## zeta-Sn3Cu10 in P6_3/m, nickel-for-copper substitution (site 2 of 4), site fraction 1/20
HSE results
remark: doubtful
substitution energy: -0.03 eV

## La4P3F in Cmmm, Se substituting for P (site 2 of 2), 1 in 12
GAM results
remark: doubtful: it includes the strain energy of another functional's geometry
substitution energy: -0.91 eV

## GeSi2 in P2/m, aluminum-for-silicon substitution (next to 2 Ge and 2 Si), site fraction 1/16
HSE results
remark: doubtful: it includes the strain energy of another functional's geometry
substitution energy: 0.92 eV

## Al3Cu3Ni2 in P-62m, gallium-for-aluminum substitution, site fraction 1/9
r²SCAN results
substitution energy: 0.45 eV